Crystal, Space group, Case, Theory, Remark, Configuration-coordinate difference ΔQ between the q = +1 and q = 0 equilibrium geometries [amu^½ Å], Largest atomic displacement between the +1 and 0 charge states [Å]
monoclinic HfO₂, P2₁/c, "Sn–vacancy defect pair (Sn(Hf)–V(O)), on O bonded to 3 Hf at 2.08 Å on average, magnetization 1 μB per cell at charge +1 and 0 μB per cell at charge 0", HSE, one charge is never the lowest (negative U), 4.70, 0.38